First-principles data

Within TM, NbBi3O7 in C2221, #20 (remark: doubtful) is found to have a hole mass (harmonic mean over directions) of 1.203 m_e.